Calculated properties

We ran r2SCAN meta-GGA on a (010)-oriented surface of GaAl₄As₅ [Cm] (4.0 Å slab) and found that its conduction band minimum below the vacuum level is 3.61 eV.
We ran PBE+D3 on a (100)-oriented surface of Cd₂ZnS₂Se [I4̄m2] (6.1 Å slab) and found that its conduction band minimum below the vacuum level is 3.98 eV.
When a (001)-oriented surface of lithium aluminate (LiAlO₂) [P4₁2₁2] (7.8 Å slab) is calculated with PBEsol+D3, the conduction band minimum below the vacuum level is 2.60 eV.
We ran DFT (PBE) on a (110)-oriented surface of GeSiO₄ [C222₁] (15.2 Å slab) and found that its conduction band minimum below the vacuum level is 4.30 eV.
We ran DFT (PBE) on a (112̄0)-oriented surface of BiSbTe [P3m1] (6.6 Å slab) and found that its conduction band minimum below the vacuum level is 3.88 eV.
In experiments on the (110) surface of InP (F-43m), the electron affinity is 4.38 eV (single crystal, (110) face, photoelectric threshold minus gap). We ran HSE06@PBE on the (110) surface of zinc-blende InP [F-43m] (6.3 Å film) and found that its conduction band minimum below the vacuum level is 4.34 eV.
We ran DFT (PBE) on the (110) surface of Al2PAs [Pmn21] (6.8 Å film) and found that its conduction band minimum below the vacuum level is 3.64 eV.
When a (112̄0)-oriented surface of InGa₃AlP₅ [R3m] (7.8 Å slab) is calculated with DFT (PBEsol), the conduction band minimum below the vacuum level is 4.22 eV.